formula & space group & system & functional & remark & result \\
\hline
Pt2Se3Te & - & sheet & HSE06+D3(BJ) & - & valence band maximum below the vacuum level 5.6 eV \\
Ca$_3$Ga$_3$GePd$_2$ & P31m, #157 & - & rev-vdW-DF2 & - & D(E) averaged from about 0.4 eV below to about 0.4 eV above E$_F$ 0.399 states/eV per atom \\
PSSb$_2$Sc$_4$ & P2/m, #10 & - & HISS & - & D(E) averaged from about 0.4 eV below to about 0.4 eV above E$_F$ 0.256 states/eV per atom \\
RbAgInCl6 & C2 & - & PET-OMat-S (machine-learned potential) & - & shear modulus (VRH average) 5.78 GPa; Young's modulus (Voigt–Reuss–Hill average) 15.09 GPa; Hill-averaged Poisson ratio 0.305; v$_L$ (polycrystal) 2.645 km s⁻¹; transverse elastic wave velocity in the polycrystal 1.400 km s⁻¹; Debye temperature derived from elastic moduli 145.9 K \\
AgBr$_2$ClCs & I4/mmm, #139 & - & SCAN & - & calculated widest band gap in the vicinity of the Fermi level 2.311 eV; calculated gap between the highest occupied and lowest unoccupied levels 0.000 eV \\
Ti3Pd5 & Ibam & neutral C interstitial, 32-atom cell & vdW-DF3-opt1 & - & D(E) averaged from about 0.4 eV below to about 0.4 eV above E$_F$ 0.760 states/eV per atom \\
IrLuSn(10$\bar{1}$0) surface & P$\bar{6}$2m, #189 & 6.4 Å slab & HSE12 & - & D(E) averaged from about 0.2 eV below to about 0.2 eV above E$_F$ 0.657 states/eV per atom \\
AlIn$_2$Sc$_5$ & I4/mmm, #139 & - & r2SCAN+D3(BJ)-ATM & - & ΔH$_f$ -0.4 eV/atom \\
Ga$_9$YZr$_2$ & P4/mmm, #123 & Ti$_{Zr}$, 1 out of 4 & LDA & - & D(E) averaged from about 0.4 eV below to about 0.4 eV above E$_F$ 0.405 states/eV per atom \\
ytterbium(II) bromide(010) surface & Pnnm, #58 & 13.5 Å slab & HSE06 & 4f levels left out & calculated minimum direct band gap 5.673 eV \\
S$_3$Sc$_8$Se$_3$Sn$_2$ & C2/m, #12 & - & HISS & - & D(E) averaged from about 0.4 eV below to about 0.4 eV above E$_F$ 0.326 states/eV per atom; alloy formation enthalpy from the Cmmm parent compounds Sc$_4$SnSe$_3$ and Sc$_4$SnS$_3$ 14.19 meV/atom \\
GaMg$_2$N$_4$P & Pmn2$_1$, #31 & - & r2SCAN+D3(BJ)-ATM & doubtful & directionally averaged hole effective mass (harmonic mean) 1.560 m0 \\
BiGdPd(110) surface & F$\bar{4}$3m, #216 & 11.8 Å slab & PBEsol & - & work function φ 3.7 eV \\
Co$_2$Fe$_3$(110) surface & P4/mmm, #123 & 5.9 Å slab & PBEsol & - & magnetization M 2.3 Bohr magnetons per atom \\
Au$_3$In$_4$ & I$\bar{4}$3d, #220 & Hg$_{Au}$, 1 out of 12 & r²SCAN & - & D(E) averaged from about 0.4 eV below to about 0.4 eV above E$_F$ 0.308 states/eV per atom \\
Ir$_5$RhSn$_8$ & P1, #1 & - & SevenNet-0 (machine-learned potential) & - & shear modulus (VRH average) 28.13 GPa; Young's modulus (Voigt–Reuss–Hill average) 78.32 GPa; frequency of the highest optical mode at Γ in the computed cell 182.1 cm-1; alloy formation enthalpy from the C2/m parent compounds Rh$_3$Sn$_4$ and Ir$_3$Sn$_4$ -1.931 meV/atom; Hill-averaged Poisson ratio 0.392; v$_L$ (polycrystal) 3.691 km s⁻¹ \\
InTaO4 & Pnc2 & Hg substituting for In, 1 in 4 & rev-vdW-DF2 & - & total spin moment m$_s$ of the cell 0.999 Bohr magnetons; largest single-site spin moment (m$_{max}$) 0.220 Bohr magnetons \\
S$_2$Te$_2$Y$_3$ & P$\bar{1}$, #2 & neutral V$_{Y}$ (next to 4 S and 2 Te), 35-atom supercell, referenced to the pure elements & HSE06 & doubtful: it includes the strain energy of another functional's geometry & formation energy 2.2 eV \\
TaTe$_8$V$_3$ & R$\bar{3}$m, #166 & sheet, layer count 1 & rev-vdW-DF2 & - & work function φ 4.7 eV \\
USeO$_{5}$ & P2$_{1}$/m, No. 11 & nanosheet, 2-layer slab & rVV10 & - & electron affinity 5.2 eV \\
CSnTi$_3$(100) surface & P4/mbm, #127 & 8.9 Å slab & PBEsol & - & calculated bandgap 0.0 eV \\
HgIn$_4$Te$_3$(010) surface & P2/c, #13 & 8.7 Å slab & HISS & doubtful: it includes the strain energy of another functional's geometry & surface energy 0.3 J/m² \\
CN$_5$Ti$_2$W$_4$ & P3m1, #156 & - & PBEsol & - & D(E) averaged from about 0.4 eV below to about 0.4 eV above E$_F$ 0.430 states/eV per atom \\
AgO$_3$Se & - & neutral Se$_{Ag}$ in a sheet, 20-atom supercell, referenced to the pure elements & BLYP & doubtful: it includes the strain energy of another functional's geometry & formation energy -1.5 eV \\
CuNiSiZn$_2$ & P2/m, #10 & - & HSEsol & doubtful & D(E) averaged from about 0.4 eV below to about 0.4 eV above E$_F$ 0.189 states/eV per atom \\
YCuSi & P4/nmm & Ga substituting for Si, 1 in 8 & r2SCAN+rVV10+SOC & - & substitution energy E$_{sub}$ 0.5 eV \\
MoSe$_8$V$_3$ & Pm, #6 & - & LDA & - & D(E) averaged from about 0.4 eV below to about 0.4 eV above E$_F$ 0.615 states/eV per atom; spin polarization around the Fermi energy -4.02 %; largest single-site spin moment (m$_{max}$) 0.696 Bohr magnetons \\
LaSnSe & P4/nmm & - & PBEsol & - & V/N 27 Å3/atom \\
KSnBr3 & Cmcm & neutral Br interstitial, 30-atom cell & r²SCAN & - & largest displacement of a host atom 0.798 angstrom \\
AgNi$_4$Zr & F$\bar{4}$3m, #216 & neutral V$_{Ag}$, 24-atom supercell, referenced to the pure elements & PBEsol & - & formation energy 1.9 eV \\
γ-silicon nitride & - & Nb$_{Si}$ (6-fold site), 4.17% Nb doping & PBEsol+DMFT & - & largest persistent d-electron local moment in the paramagnet 0.887 Bohr magnetons; largest instantaneous d-electron local moment 1.567 Bohr magnetons \\
lanthanum ytterbium oxide & Pnma, #62 & neutral V$_{O}$ (4-fold site), 40-atom supercell & PBEsol & - & mean outward relaxation of the nearest neighbours around the defect 0.172 angstrom; largest displacement of a host atom 0.222 angstrom \\